We ran PBEsol on GaB5N3As3 (space group Cm) and found that its mean distance from the Ga site to its 3 nearest neighbours is 2.100 Å.